Simulation summary

| Compound | Method | Remark | ΔE_r (each adsorbed species calculated separately) [eV] |
|---|---|---|---|
| elementary step CCHCCH₂O* + * → CCHCCHO* + H* on Ru(10-11) | rev-vdW-DF2 | not checked against measurements | -0.41 |
| reaction Mo(CH3C(CH2)(CH3)N)((CH3)3CN)(N(CH3)2)2* → Mo((CH3)3CN)(N(CH3)2)2* + CH3C(CH2)(CH3)N* on Mo(110) | RPBE//rev-vdW-DF2 | this method puts whole depositions too far uphill | -2.29 |